{"compound": "Sc2GeSe", "space_group": "Cmcm", "method": "DFT (r2SCAN)", "K_0 [GPa]": 90}
{"compound": "SrNiO3", "space_group": "Pnma", "method": "r2SCAN+U", "net spin moment [Bohr magnetons per atom]": 0.00}
{"compound": "LiTaW3Te2S6", "space_group": "P63/mmc", "system": "face: (0 0 1)", "method": "DFT (r2SCAN)", "weighted surface energy of the Wulff shape [J/m2]": 0.38, "flatness of the equilibrium crystal habit": 5.79, "Wulff shape elongation": 1, "formation energy of a 5 nm nanoparticle [eV/atom]": -0.779}
{"compound": "Li3Y5Te8", "space_group": "R-3m", "method": "r2SCAN+rVV10", "volume per atom [Å³/atom]": 28.3}
{"compound": "ordered ZnTe0.25Se0.5S0.25(1 0 2)", "space_group": "I-42m", "method": "DFT (r2SCAN)", "valence band maximum below the vacuum level [eV]": 5.86}
{"compound": "CsNb12C8Se8", "space_group": "P-3m1", "method": "DFT (r2SCAN)", "ΔE_f [eV/atom]": -0.83}
{"compound": "Mg11Mo12O48", "space_group": "C2/m", "method": "r2SCAN+U", "net spin moment [Bohr magnetons per atom]": 0.00}
{"compound": "CuMg31Ti7NbN32", "space_group": "P1", "method": "r2SCANh", "volume per atom [Å³/atom]": 11.8}
{"compound": "delta′-Ti2N", "method": "DFT (r2SCAN)", "shear elastic modulus [GPa]": 115, "elastic modulus [GPa]": 287}
{"compound": "LiVF6", "space_group": "P21", "method": "r2SCAN+U+rVV10", "density ρ [g cm⁻³]": 2.91, "signed distance to the hull of all other phases (positive above) [meV atom⁻¹]": 60}
{"compound": "Sr2Ir3O8", "space_group": "C2/m", "method": "r2SCAN+rVV10", "net spin moment [Bohr magnetons per atom]": 0.00}
{"compound": "CdIn2GeP4(1 0 0)", "space_group": "Pmn21", "method": "r2SCAN+rVV10", "surface formation energy [J/m2]": 0.77}